Computed values

* AlSCl in P3m1, two-dimensional crystal, number of layers: 2: HSE06+D3 calculated smallest direct gap 3.627 eV
* TeAsI in P2_1/m, two-dimensional crystal, number of layers: 2: rVV10 calculated smallest direct gap 1.042 eV
* (010)-oriented Cu2HgSiSeTe3 surface in Cm, 8.5 Å thick film: HSEsol (remark: doubtful: the cells may differ in a second way, such as a distortion that only some of them made, so their differences needn't come from the stated change) calculated smallest direct gap 1.787 eV
* InGa3Al2N6 (indium gallium aluminum nitride) in P31m, (10-10) facet, 9.6 Å thick film: N12-SX calculated smallest direct gap 3.307 eV
* (010)-oriented InGaNAs surface in Cm, 9.2 Å thick film: HSE12s calculated smallest direct gap 0.321 eV
* PbSnSSe in R-3m: HSE calculated smallest direct gap 0.232 eV
* In2SnO5 (indium tin oxide) in Cmcm, (001) facet, 15.7 Å thick film: HSE12 calculated smallest direct gap 3.415 eV
* ZnTiO3 (zinc titanium oxide) in Cmc2_1, (010) facet, 13.7 Å thick film: HISS calculated smallest direct gap 4.756 eV [measured: bulk ZnTiO3 (R-3): band gap = 3.1 eV]
* Ca6S5 (calcium sulfide) in C2/m, (010) facet, 6.0 Å thick film: HSE calculated smallest direct gap 1.679 eV
* (010)-oriented Ge2Bi2Se5 surface in Cm, 11.5 Å thick film: GGA-PBEsol calculated smallest direct gap 0.703 eV
* Hg3ZnTe4 (mercury zinc telluride) in I-42m, (100) facet, 9.6 Å thick film: r²SCAN calculated smallest direct gap 1.432 eV
* Na3LiWO5 (sodium lithium tungsten oxide) in P-1, (100) facet, 10.4 Å thick film: N12-SX calculated smallest direct gap 3.365 eV
* Ag3AuS2 (silver gold sulfide) in Ibam: r2SCAN+D3(BJ)-ATM (remark: doubtful: it relaxed to a cell whose proportions differ from the given one's by over 8%) calculated smallest direct gap 1.366 eV
* InRhO3 perovskite: HSE03 calculated smallest direct gap 1.985 eV
* ScInZnSe3 (scandium indium zinc selenide) in Cmcm, (110) facet, 3.7 Å thick film: HSE calculated smallest direct gap 2.254 eV
* InGa2BAs4 in R3m, (11-20) surface, 9.8 Å film: GGA-PBEsol calculated smallest direct gap 0.689 eV
* WMo4S4Se6 in Cm, sheet, 2 layers: r²SCAN calculated smallest direct gap 1.482 eV
* LiAgMoO4 (lithium silver molybdenum oxide) in I-4, (100) facet, 5.0 Å thick film: HSE calculated smallest direct gap 4.678 eV
* SrCaZn2Si2 (strontium calcium zinc silicide) in P-3m1, (11-20) facet, 10.5 Å thick film: BEEF-vdW (remark: doubtful: the gap is so narrow that the bands may be crossed or inverted) calculated smallest direct gap 0.207 eV
* WAlO4 (tungsten aluminum oxide) in C2/m, (110) facet, 9.7 Å thick film: HSE03 calculated smallest direct gap 1.996 eV
* In3GaP2Sb2 in R3m, (11-20) surface, 10.8 Å film: HSE calculated smallest direct gap 1.395 eV
* Ba2Cu2O3 (barium copper oxide) in C2/m, (100) facet, 19.4 Å thick film: GGA-PBEsol calculated smallest direct gap 1.882 eV
* BaCaPb in Pnma: HSE calculated smallest direct gap 0.682 eV
* FrTl2Cl3 (francium thallium chloride) in I4/mmm, (100) facet, 7.0 Å thick film: HSE calculated smallest direct gap 3.687 eV
* ScSeCl in Pmmn, two-dimensional crystal, number of layers: 3: HISS calculated smallest direct gap 2.876 eV, hole mass (harmonic mean over directions) 0.361 m_e
* (11-20)-oriented Mg2SeTe surface in R3m, 6.6 Å thick film: LDA calculated smallest direct gap 2.285 eV
* CdSn2S3 (cadmium tin sulfide) in Imm2, two-dimensional crystal, 1-layer: N12-SX calculated smallest direct gap 1.971 eV
* Ga2SSeTe in Cc: r²SCAN calculated smallest direct gap 2.039 eV
* Cs3Cl2Br in P-3m1, (10-10) surface, 12.8 Å film: HSE calculated smallest direct gap 4.543 eV
* (010)-oriented Cs2TeO2F4 surface in C2/m, 9.4 Å thick film: r²SCAN calculated smallest direct gap 3.720 eV
* Pb2CdS2Se in P1, (010) surface, 4.2 Å film: r²SCAN calculated smallest direct gap 2.064 eV
* AgGaTe2 (silver gallium telluride) in R3m, (11-20) facet, 4.4 Å thick film: GGA-PBEsol calculated smallest direct gap 1.783 eV [measured: bulk AgGaTe2 (chalcopyrite, I-42d): band gap = 1.31 eV (300 K, direct)]